First-principles data

When the (11-20) surface of CdZnSe2 (space group R3m) (12.6 Å film) is calculated with DFT-PBE, the surface energy is 0.24 J/m2.

Measurements on Y2O3 (cubic, Ia-3) find a mean surface energy of 1.66 J/m² (surface enthalpy). When the (11-20) face of A-type yttrium oxide (5.5 Å thick) is calculated with DFT-PBE, the surface energy is 1.47 J/m2.

When the (110) surface of WMo2 (space group I4/mmm) (11.1 Å film) is calculated with EAM (force field), the surface energy is 2.32 J/m2.

When the (001) face of silver copper fluoride (AgCuF$_{4}$) (space group P2$_{1}$/c) (5.7 Å thick) is calculated with DFT-PBE, the surface energy is 0.11 J/m2.

We ran MACE-MPA-0 (machine-learned potential) on the (100) surface of Cu2Sb-type MnAlGe (space group P4/nmm) (7.7 Å film) and found that its surface energy is 1.42 J/m2.

When the (0001) face of ilmenite-type cobalt titanate (4.6 Å thick) is calculated with rigid-ion Morse (force field), the surface energy is 0.93 J/m2.

In the lab, SiO2 (phase not stated) shows a mean surface energy of 0.287 J/m² (surface free energy in vacuo). When the (001) face of stishovite (silica) (8.1 Å thick) is calculated with DFT-PBEsol (remark: doubtful: it includes the strain energy of another functional's geometry), the surface energy is 3.07 J/m2.

We ran SevenNet-l3i5+D3(BJ) (machine-learned potential) on the (111) surface of Cs2SnI6 (space group Fm-3m) (7.0 Å film) and found that its surface energy is 0.11 J/m2.

Experiment gives Pb (fcc, Fm-3m) a mean surface energy of 0.61 J/m² (value for 0 K). We ran DFT-r2SCAN on the (0001) surface of hcp Pb (space group P63/mmc) (14.6 Å film) (remark: doubtful: it includes the strain energy of another functional's geometry) and found that its surface energy is 0.34 J/m2.

We ran PET-MAD-S 1.6 (machine-learned potential) on the (001) face of B19 WIr (19.4 Å thick) and found that its surface energy is 2.77 J/m2.

We ran SevenNet-0 (machine-learned potential) on the (010) surface of Nb2AsP (space group Pc) (4.8 Å film) and found that its surface energy is 1.31 J/m2.

We ran DFT-PBE on the (110) face of Ni-Zn-Ga compound Ni$_{2}$ZnGa (space group P4/mmm) (4.0 Å thick) (remark: doubtful: it includes the strain energy of another functional's geometry) and found that its surface energy is 1.18 J/m2.

When the (100) face of hafnium cobalt nickel silicide (HfCoNiSi$_{2}$) (space group I-4m2) (5.6 Å thick) is calculated with DFT-PBEsol (remark: doubtful: it includes the strain energy of another functional's geometry), the surface energy is 2.63 J/m2.

When the (11-20) face of wurtzite aluminum antimonide (6.5 Å thick) is calculated with DFT-PBEsol (remark: doubtful: it includes the strain energy of another functional's geometry), the surface energy is 0.60 J/m2.

We ran DFT-r2SCAN on the (110) face of hafnon (hafnium silicate) (4.7 Å thick) and found that its surface energy is 1.51 J/m2.

When the (100) surface of PtNi2 (space group Immm) (5.3 Å film) is calculated with SevenNet-l3i5 (machine-learned potential), the surface energy is 2.42 J/m2.

We ran PET-OMat-S (machine-learned potential) on the (010) face of Pb$_{6}$SSe$_{2}$Te$_{3}$ (space group C2/m) (19.9 Å thick) and found that its surface energy is 0.30 J/m2.

We ran vdW-DF-cx on the (11-20) face of TiHfCN (space group R3m) (6.3 Å thick) (remark: doubtful: it includes the strain energy of another functional's geometry) and found that its surface energy is 3.65 J/m2.

We ran revPBE on the (001) face of rutile hafnium oxide (8.1 Å thick) and found that its surface energy is 1.86 J/m2.

We ran PET-OMat-S (machine-learned potential) on the (11-20) face of Li-Zn compound Li$_{2}$Zn (space group R3m) (7.1 Å thick) and found that its surface energy is 0.48 J/m2.

We ran DFT-r2SCAN on the (010) face of Ni-Cu compound NiCu$_{5}$ (space group C2/m) (15.1 Å thick) (remark: doubtful: it includes the strain energy of another functional's geometry) and found that its surface energy is 1.86 J/m2.

When the (110) face of Li-Au-Ga compound Li$_{2}$AuGa (space group F-43m) (10.9 Å thick) is calculated with WC (remark: doubtful: it includes the strain energy of another functional's geometry), the surface energy is 0.93 J/m2.

We ran DFT-PBE on the (11-20) face of MgZn$_{3}$S$_{2}$Se$_{2}$ (space group P3m1) (4.0 Å thick) and found that its surface energy is 0.26 J/m2.

We ran DFT-PBE on the (100) face of titanium tantalum oxide (TiTaO$_{4}$) (space group I-4m2) (5.9 Å thick) and found that its surface energy is 0.76 J/m2.